Simulation summary

Formula; Space group; Theory; Result
NpNi₂; No. 227; r2SCAN; "elastic stiffness C11 194 GPa; elastic stiffness C12 99.8 GPa; elastic stiffness C44 53.5 GPa"
BiHfSe; No. 156; r²SCAN+rVV10; "elastic stiffness C11 89.2 GPa; elastic stiffness C12 27.3 GPa; elastic stiffness C13 10.6 GPa; elastic stiffness C33 46.6 GPa; elastic stiffness C44 12.4 GPa; elastic stiffness C14 -5.1 GPa"